Y5Ir2 [P-1], Ru on the Ir site, site fraction 1/8; DFT (PBEsol); substitution energy E_sub 1.07 eV
CaF2-type UN2, As on the N site, site fraction 1/32; SevenNet-l3i5 (machine-learned potential); substitution energy E_sub 3.70 eV